First-principles data

Within PBE0@PBE, orthorhombic O₈Si₃Zr in Fmm2 is found to have a computed energy band gap of 7.28 eV.
Within DFT-PBE, Sc2GaN3 in C2/m (-3% uniaxial strain along [100]) is found to have an average volume per atom of 10.8 Å³/atom.
rhombohedral AgF₂H in R-3m was studied in HSE06@PBE, where its computed minimum vertical band gap equals 3.527 eV.
monoclinic CuO₆Sn₂Zn in Cm was studied in DFT-PBE, where its total magnetic moment per atom equals 0.10 μB per atom.